First-principles data

## H/Si(001)-(2×1), band of the bend of GeH bonded to three Si (2 modes per cell) at the reacting site after the step H* + H* → H2(g) (with one atom from each of two neighbouring top atoms that aren't dimerised (SiH-H and GeH-H); each site atom also has an outer H), 2.4 nm² per periodic cell
r2SCAN+rVV10 results
remark: the product may have lower forms
lowest harmonic frequency in the band: 561 1/cm
highest harmonic frequency in the band: 570 1/cm